First-principles data

* Mg4PdAg2 (R-3m), substitutional Cd impurity at the Ag site, 1 in every 8 substituted: r2SCAN meta-GGA density of states N(E) averaged over approximately EF ± 0.4 eV 0.303 states/eV per atom
* Pt2AgTe3 (P-3m1), neutral Te self-interstitial, 36-atom simulation cell: GGA-PBEsol (remark: doubtful: a label or description may not fit the structure that was computed) density of states N(E) averaged over approximately EF ± 0.4 eV 0.297 states/eV per atom
* Y4Au3Zn (P4/mmm), neutral Zn-site vacancy, 32-atom simulation cell: GGA-PBEsol density of states N(E) averaged over approximately EF ± 0.4 eV 0.754 states/eV per atom
* Ti3MoNi2 (P4/mmm): MS0 density of states N(E) averaged over approximately EF ± 0.4 eV 1.007 states/eV per atom
* Ba2TaRuO6 (P4/mmm), substitutional N impurity at the O site (next to 2 Ta), 1 in every 24 substituted: DFT-LDA density of states N(E) averaged over approximately EF ± 0.4 eV 0.344 states/eV per atom, total spin magnetic moment of the cell 0.001 Bohr magnetons, maximum site-projected spin moment 0.000 Bohr magnetons
* CaSn2Sb (P4/mmm), neutral Sb-on-Sn antisite defect, 32-atom simulation cell: HSE06 hybrid DFT density of states N(E) averaged over approximately EF ± 0.4 eV 0.440 states/eV per atom
* Au5Ag5Al2 (C2/m), Ni substituting for Al, 1 in 6: GGA-PBEsol density of states N(E) averaged over approximately EF ± 0.4 eV 0.310 states/eV per atom
* CuZnBi (F-43m), neutral Cu vacancy, 24-atom cell: GGA-PBEsol density of states N(E) averaged over approximately EF ± 0.4 eV 0.342 states/eV per atom
* Pt2AgSe4 (I4_1/amd), substitutional N impurity at the Se site, 1 in every 16 substituted: HISS density of states N(E) averaged over approximately EF ± 0.4 eV 0.337 states/eV per atom
* Ba5Sr2Ca5 (C2/m): r2SCAN+SOC density of states N(E) averaged over approximately EF ± 0.4 eV 1.398 states/eV per atom
* epsilon-Co3N, substitutional Al impurity at the Co site, 1 in every 18 substituted: SOGGA density of states N(E) averaged over approximately EF ± 0.4 eV 1.194 states/eV per atom, spin polarization around the Fermi energy -47.60 %, total spin magnetic moment of the cell 14.36 Bohr magnetons, maximum site-projected spin moment 1.100 Bohr magnetons
* SnPtS2Te2 (Imm2): HSE06 hybrid DFT (remark: doubtful: the average over energy may be far from the value at the Fermi level itself, and can even change the other way) density of states N(E) averaged over approximately EF ± 0.4 eV 0.059 states/eV per atom
* Ba2SrPd (Immm), substitutional Cd impurity at the Pd site, dopant: Cd, 20%: HSE06 hybrid DFT density of states N(E) averaged over approximately EF ± 0.4 eV 0.798 states/eV per atom
* PuCl3 (P63/m), La substituting for Pu, 1 in 6: LDA+U (remark: doubtful) density of states N(E) averaged over approximately EF ± 0.4 eV 0.229 states/eV per atom, spin polarization around the Fermi energy 100 %
* D03 Fe3Ga (Fm-3m), substitutional Sn impurity at the Fe site (next to 4 Fe and 4 Ga), 1 in every 24 substituted: r2SCAN meta-GGA (remark: doubtful: the average over energy may be far from the value at the Fermi level itself, and can even change the other way) density of states N(E) averaged over approximately EF ± 0.4 eV 0.658 states/eV per atom
* Ba8Pd3Cu (R-3m): r2SCAN meta-GGA density of states N(E) averaged over approximately EF ± 0.4 eV 0.772 states/eV per atom
* Co3Ni5 (Cmmm): GGA-PBEsol density of states N(E) averaged over approximately EF ± 0.4 eV 1.235 states/eV per atom, spin polarization around the Fermi energy -69.61 %, maximum site-projected spin moment 1.713 Bohr magnetons
* β-MoGe2: mBEEF density of states N(E) averaged over approximately EF ± 0.4 eV 0.198 states/eV per atom
* TaWSSe3 (Cm): BEEF-vdW density of states N(E) averaged over approximately EF ± 0.4 eV 0.350 states/eV per atom
* NbMn4P2 (P4_2/mnm): HSE06 hybrid DFT density of states N(E) averaged over approximately EF ± 0.4 eV 0.590 states/eV per atom
* TiMoSe3Te (P3m1), neutral Te-on-Ti antisite defect, 24-atom simulation cell: HSE12s density of states N(E) averaged over approximately EF ± 0.4 eV 0.156 states/eV per atom
* Rh5PtAl6 (Cmmm), neutral Al vacancy (next to 6 Al, 2 Pt and 6 Rh), 36-atom cell: HSE06 hybrid DFT density of states N(E) averaged over approximately EF ± 0.4 eV 0.224 states/eV per atom
* Ag9Cu (Pmmm), neutral Ag-site vacancy (site 5 of 5), 40-atom simulation cell: N12 density of states N(E) averaged over approximately EF ± 0.4 eV 0.264 states/eV per atom
* Nb2Mn3Pt (R-3m): GGA-PBEsol density of states N(E) averaged over approximately EF ± 0.4 eV 1.113 states/eV per atom
* Sb3Te2 (R-3m), neutral Sb-site vacancy (6-fold site), 65-atom simulation cell: SOGGA density of states N(E) averaged over approximately EF ± 0.4 eV 0.585 states/eV per atom
* Ba3Bi4O12 (Im-3), neutral O-site vacancy, 38-atom simulation cell: HSE06 hybrid DFT density of states N(E) averaged over approximately EF ± 0.4 eV 0.063 states/eV per atom
* ScPtGa (P31m), substitutional Cd impurity at the Ga site, 1 in every 9 substituted: r2SCAN+D3(BJ)-ATM+SOC density of states N(E) averaged over approximately EF ± 0.4 eV 0.536 states/eV per atom
* Sr6IrRh (Amm2): r2SCAN+D3(BJ)-ATM+SOC density of states N(E) averaged over approximately EF ± 0.4 eV 0.584 states/eV per atom
* Hf4Mn2FeCo5 (C2/m): r2SCAN meta-GGA density of states N(E) averaged over approximately EF ± 0.4 eV 0.681 states/eV per atom, spin polarization around the Fermi energy -27.60 %, maximum site-projected spin moment 2.900 Bohr magnetons
* Zr2PdNiCu2In2 (P-4m2), substitutional Ag impurity at the Ni site, 1 in every 4 substituted: r2SCAN meta-GGA density of states N(E) averaged over approximately EF ± 0.4 eV 0.365 states/eV per atom
* Nb3Ir (Pm-3n), Pt substituting for Ir, 25% Pt: GGA-PBEsol density of states N(E) averaged over approximately EF ± 0.4 eV 0.822 states/eV per atom
* RuO2 (Pa-3), substitutional Ni impurity at the Ru site, 1 in every 16 substituted: r2SCAN meta-GGA density of states N(E) averaged over approximately EF ± 0.4 eV 0.487 states/eV per atom